First-principles data

[r2SCAN meta-GGA] monoclinic HfCaSi2O7 in C2, No. 5: highest polar longitudinal frequency = 1097 cm-1
[r2SCAN+rVV10] rhombohedral Er6CsCI12 in R-3, No. 148: vibrational free energy (50 K) = 16 meV/atom, vibrational free energy (100 K) = 7 meV/atom, vibrational free energy (200 K) = -26 meV/atom, vibrational free energy (298 K) = -70 meV/atom, vibrational free energy (600 K) = -251 meV/atom, vibrational free energy (1000 K) = -551 meV/atom
[r2SCAN meta-GGA] trigonal LaLi3As2 in P-3m1, No. 164: electronic permittivity = 10.7, ionic permittivity = 16.6, refractive index = 3.27, birefringence = 0.008, reflectance below the gap = 0.283, electronic polarisability = 21.1 Å³ per formula unit
[r2SCAN and HSE06] hexagonal AlCdGd3S7 in P63, No. 173: strongest infrared line = 202 cm-1, strongest infrared line's intensity = 997 km/mol, total infrared intensity = 5951 km/mol, highest polar longitudinal frequency = 479 cm-1
[r2SCAN meta-GGA] tetragonal NbCu2NdBa2O8 in P4/mmm, No. 123: energy of formation = -2.59 eV/atom
[r2SCAN+rVV10 and r2SCAN] monoclinic ordered SnSe0.5S1.5 in Cm, No. 8: elastic constant (C44) = 39.4 GPa, elastic constant (C55) = 25.9 GPa, elastic constant (C66) = 16.4 GPa, elastic constant (C15) = -10.0 GPa, elastic constant (C25) = -9.0 GPa, elastic constant (C35) = -32.1 GPa
[r2SCAN+U] orthorhombic Fe2MgF6 in Pnnm, No. 58 (remark: has imaginary modes; without LO-TO splitting): top optical phonon = 519 cm-1
[r2SCAN meta-GGA] rock salt YSe in Fm-3m, No. 225: rms displacement along one axis at 0 K (Y) = 0.044 Å, rms displacement along one axis at 0 K (Se) = 0.041 Å
[r2SCAN+U and HSE06] cubic ScFeBa2O6 in Fm-3m, No. 225: highest polar longitudinal frequency = 658 cm-1
[r2SCAN+U] 6H-CoBa3Sb2O9: rms displacement along one axis at 298 K (Ba) = 0.088 Å, rms displacement along one axis at 298 K (Co) = 0.071 Å, rms displacement along one axis at 298 K (Sb) = 0.062 Å, rms displacement along one axis at 298 K (O) = 0.102 Å
[HSE06 + SOC] omeiite (OsAs2) in Pnnm, No. 58, electron carriers: Seebeck coefficient at 900 K (doping 1e+18 per cm³) = -681 μV/K, Seebeck coefficient at 900 K (doping 1e+19 per cm³) = -511 μV/K, Seebeck coefficient at 900 K (doping 1e+20 per cm³) = -318 μV/K, Seebeck coefficient at 900 K (doping 1e+21 per cm³) = -156 μV/K
[r2SCAN+U] monoclinic CeBa2SbO6 in C2/m, No. 12: mean phonon frequency (Ba) = 91 cm-1, mean phonon frequency (Ce) = 155 cm-1, mean phonon frequency (Sb) = 244 cm-1, mean phonon frequency (O) = 366 cm-1
[r2SCAN meta-GGA] half-Heusler BiNiLu: static permittivity = 24.2
[r2SCAN meta-GGA] tetragonal Al2Zn5S8 in I-4m2, No. 119, at 600 K: lattice thermal conductivity (a) = 5.1 W/(m K), lattice thermal conductivity (b) = 5.1 W/(m K), lattice thermal conductivity (c) = 5.6 W/(m K)
[r2SCAN meta-GGA] BaPt(PO4)2 in C2/m: strongest infrared line = 894 cm-1, strongest infrared line's intensity = 3451 km/mol, total infrared intensity = 10039 km/mol, highest polar longitudinal frequency = 1178 cm-1
[r2SCAN meta-GGA] TaVO5 in P21/c: electronic permittivity = 4.39, ionic permittivity = 27.3, refractive index = 2.10, birefringence = 0.037, reflectance below the gap = 0.125, electronic polarisability = 14.5 Å³ per formula unit